Simulation summary

PBEsol ΔSCF on r²SCAN+rVV10 geometries predicts that a surface Ru atom (bonded to 6 Al and 4 Ru, and to Cl of the adsorbate; 0.1 Å above the adsorbate-free surface's top heavy atom; one of 5 alike) beside reacted TiCl4 (split into Cl3Ti (on Al and Ru) and Cl (on Al and Ru)) on clean RuAl(110) slab (coverage = 1.00/nm2) (remark: its lab check passed, but had no case like this; other products may be lower) has a core-level Ru 3d5/2 binding-energy shift (relative to the substrate's own line) of -0.02 eV.